Simulation summary

We ran r2SCAN+rVV10 on Ba₃H₃O (P3̄1m, No. 162) and found that its total magnetic moment per atom is 0.1 μB per atom. We ran HSEsol on CsTlWO4 (Pnma) and found that its total magnetic moment per atom is 0.0 μB per atom. When RhMnSr₂O₆ (P2₁/c, No. 14) is calculated with r2SCAN, the total magnetic moment per atom is 0.4 μB per atom. When BeLi₂O₂ (Fdd2, No. 43) is calculated with r2SCAN, the total magnetic moment per atom is 0.0 μB per atom.